When BaO₆SrZr₂ (space group Amm2) is calculated with DFT-r2SCAN (remark: doubtful), the directional harmonic mean hole mass ⟨1/mh*⟩⁻¹ is 1.347 mₑ.
We ran AM05 on C₇GeSi₆ (space group R3m) (+1% uniaxial strain along [11-20]) and found that its directional harmonic mean hole mass ⟨1/mh*⟩⁻¹ is 0.598 mₑ.
When Mg₂Pb₃S₄Se (space group Imm2) (+3% biaxial strain in the (001) plane) is calculated with DFT-PBEsol, the directional harmonic mean hole mass ⟨1/mh*⟩⁻¹ is 0.419 mₑ, the strain energy is 13.68 meV atom⁻¹ and the ⟨σ∥⟩ (tension positive) is 3.081 GPa.
We ran DFT-PBE on Ba3TiO5 (space group I4/mcm) (at 16 GPa) (remark: doubtful) and found that its directional harmonic mean hole mass ⟨1/mh*⟩⁻¹ is 1.119 mₑ.